Calculated properties

N₂H₄* → 2 NH₂* on N(CH₃)₂-precovered Mo(110) (4.5 N(CH₃)₂/nm²), 1.12 nm² cell / RPBE//rev-vdW-DF2 (remark: the barrier may be too high, as the path starts above the reactants' lowest state; the layer rearranges into a higher form than its reference, and a lower one may exist; any barrier to entering the layer is left out) / E_TS − E(gas-phase reactant): 1.40 eV
chd* → cyclo[CH₂CHCHCHCHCH]* + H* over ruthenium (0001) precovered with 5.9 CH₃ adsorbates per nm², 1.02 nm² cell, chd: 1,3-cyclohexadiene / rev-vdW-DF2 (remark: this method missed its lab check on clean surfaces' barriers; any barrier to entering the layer is left out) / E_TS − E(gas-phase reactant): -0.99 eV